First-principles data

Compound	Case	Functional	Remark	Preferred charge state with EF at the top of the valence band of orthorhombic Hf0.5Zr0.5O2 [e]	Favoured charge state with the Fermi level at the conduction band edge of orthorhombic Hf0.5Zr0.5O2 [e]
H interstitial near the o-Hf0.5Zr0.5O2(100)/a-SiO2 interface	6.2 Å into orthorhombic Hf0.5Zr0.5O2 from interface 2, bonded to 1 O in charge state +1 and to 1 Hf + 1 Zr in charge state -1	HSE06	one site in one model; shallow levels aren't counted; its depth differs with its charge	1	-1